Simulation summary

When the (100) tetragonal SnSi$_{2}$Ge$_{3}$ surface (I$\bar{4}$m2) (8.1 Å film, hydrogen-capped) is calculated with PBEsol, the calculated band gap is 0.79 eV.

We ran PBE on a 2D sheet of TaVSn$_{4}$S$_{2}$Se$_{10}$ and found that its mean distance to the nearest neighbour is 2.552 Å, its height between the outermost atoms is 3.134 Å, its lattice constant a is 6.582 Å, its lattice constant b is 11.46 Å, its mean distance from V to its 6 nearest neighbours is 2.507 Å and its mean distance from Ta to its 6 nearest neighbours is 2.596 Å.

When TiSn2SiO8 (P3m1) is calculated with SevenNet-l3i5 (machine-learned potential), the highest zone-centre vibration of the computed cell is 1023 cm⁻¹.

We ran LDA on the (100) orthorhombic NbWO$_{4}$ surface (Cmmm) (14.0 Å film) (remark: doubtful: it includes the strain energy of another functional's geometry) and found that its surface energy is 1.82 J/m².

When the (10-10) surface of hcp Pd (P63/mmc) (14.4 Å film) is calculated with PBE, the surface energy is 1.33 J/m². In the lab, Pd (fcc, Fm-3m) shows a mean surface energy of 2.1 J/m².

We ran r²SCAN on B replacing C (BC) in orthorhombic Nb$_{2}$CN (Imm2) (25% B) and found that its density of states within about 0.4 eV of the Fermi level is 0.564 states/eV per atom.

We ran HSE06@PBE on the (110) GaAs surface (4.1 Å film) and found that its electron affinity is 3.42 eV. As measured, it has an electron affinity of 4.07 eV (single crystal, (110) face, photoelectric threshold minus gap).

When the (100) orthorhombic CoCuAl$_{2}$ surface (Pmn2$_{1}$) (8.2 Å film) is calculated with MACE-MPA-0 (machine-learned potential), the surface energy is 1.38 J/m².

We ran PBE+D3(BJ) on a neutral Se vacancy (VSe) (site 3 of 3) in trigonal InGa$_{3}$Se$_{3}$S (P3m1) (32-atom cell) and found that its mean outward shift of the defect site's first shell of neighbours is -0.195 Å and its largest shift of a host atom is 0.198 Å.

We ran r²SCAN on the (100) orthorhombic TiGeO$_{4}$ surface (Pmn2$_{1}$) (8.7 Å film) (remark: doubtful: it includes the strain energy of another functional's geometry) and found that its surface energy is 1.77 J/m².

We ran PBE on the (110) CsCl-type TiCo surface (4.2 Å film) and found that its surface energy is 1.79 J/m².

When FePd (R-3m) is calculated with PBE, the lattice constant a is 2.718 Å and the lattice constant c is 13.06 Å.

We ran PBEsol on the (010) monoclinic TaAsO surface (P2$_{1}$/c) (5.6 Å film) (remark: doubtful: the gap is so narrow that the bands may be crossed or inverted) and found that its calculated band gap is 0.13 eV.

We ran HSE06 on a neutral S interstitial in Ga2SeS (R3m) (52-atom cell) and found that its calculated widest gap near the Fermi level is 1.879 eV and its calculated gap between filled and empty levels is 1.879 eV.

When TiSiCSn (P3m1) is calculated with r²SCAN, the net moment is 0.37 μB per atom.

We ran rVV10 on a 2D sheet of monoclinic NbSnS$_{3}$Se (Cm) (1 layer) and found that its energy of formation is -0.63 eV per atom.

When Al replacing Si (AlSi) (8-fold site) in orthorhombic Ca$_{5}$Si$_{3}$ (Fmmm) (1 in 12) is calculated with PET-OMat-S (machine-learned potential), the substitution energy is 0.85 eV.

We ran MS2 on a neutral Mg vacancy (VMg) (site 3 of 3) in orthorhombic Mg$_{5}$ZnO$_{6}$ (Cmmm) (24-atom cell, from the pure elements) (remark: doubtful: it includes the strain energy of another functional's geometry) and found that its defect formation energy is 7.98 eV.

When triclinic Na$_{4}$MgZnSi$_{2}$O$_{8}$ (P1) is calculated with MACE-MPA-0 (machine-learned potential), the energy of formation is -2.44 eV per atom.

We ran HSE06@PBE on the (11-20) surface of InGaN2 (P3m1) (5.0 Å film) and found that its electron affinity is 4.49 eV.

When hexagonal Pd$_{6}$SiGe$_{2}$ (P$\bar{6}$) is calculated with PBEsol, the bulk modulus is 178 GPa.

We ran r²SCAN on monoclinic TaNbMo$_{2}$Ir$_{4}$Si$_{4}$ (Pm) and found that its net moment is 0.14 μB per atom.

We ran r²SCAN on a neutral Cd vacancy (VCd) (site 1 of 2) in rhombohedral Cd$_{2}$TiSnO$_{6}$ (R3) (40-atom cell) and found that its mean outward shift of the defect site's first shell of neighbours is 0.100 Å and its largest shift of a host atom is 0.155 Å.

We ran PBE on the (11$\bar{2}$0) rhombohedral IrAuIn$_{4}$ surface (R$\bar{3}$m) (6.9 Å film) and found that its surface energy is 0.73 J/m².